First-principles data

At the DFT-HSE06 level, O on C's site next to Ti on Si's site in 4H-SiC (P63mc) (4H polytype, charge +1, spin 1/2, on the hexagonal site of C and the quasi-cubic site of Si, about Cs symmetry, nucleus: C with 3 Si at 1.85 to 1.86 Å and 1 Ti at 2.14 Å, 2.14 Å from the atom with the most spin) shows a smallest-magnitude principal value of the ¹³C hyperfine tensor of -15.2 MHz, a ¹³C hyperfine principal value A_2 (intermediate in magnitude) of -16.3 MHz, a largest-magnitude principal value of the ¹³C hyperfine tensor of -18.2 MHz and a core polarisation term of the ¹³C isotropic HFCC of 1.44 MHz.
At the DFT-HSE06 level, Tc on C's site in C (Fd-3m) (charge +1, spin 1, about Td symmetry, nucleus: C with 4 C at 1.54 to 1.56 Å, 2.96 Å from the atom with the most spin, mean of 12 alike) shows a smallest-magnitude principal value of the ¹³C hyperfine tensor of 0.54 MHz, a ¹³C hyperfine principal value A_2 (intermediate in magnitude) of -1.52 MHz, a largest-magnitude principal value of the ¹³C hyperfine tensor of -1.62 MHz and a core polarisation term of the ¹³C isotropic HFCC of 0.13 MHz.